Al$_2$GaBP$_4$ [Pm] | PBEsol (remark: doubtful) | low-frequency dielectric constant 11.5
ordered Mg$_{0.5}$Zn$_{0.5}$S$_{0.75}$Te$_{0.25}$ [Amm2], -1.2% uniaxial strain along [010] | r²SCAN | low-frequency dielectric constant 8.2
ZnSc$_2$O$_4$ [R3m] | PBEsol | low-frequency dielectric constant 21.2
cotunnite HfO$_2$ | r²SCAN | low-frequency dielectric constant 26.3; vs experiment: HfO2 (phase not stated): static permittivity = 25 (gate dielectric)
BiAuCs$_2$ [Cmcm] | r²SCAN (remark: doubtful) | low-frequency dielectric constant 12.0
AlPOSe$_3$ [P1] | PBEsol | low-frequency dielectric constant 8.3
RhLiS$_2$ [P$\bar{3}$m1], +3% shear strain between [0001] and [1-100] | r²SCAN | low-frequency dielectric constant 16.9
ordered Mg$_{0.5}$Zn$_{0.5}$KF$_3$ [Fm$\bar{3}$m] | r²SCAN | low-frequency dielectric constant 7.1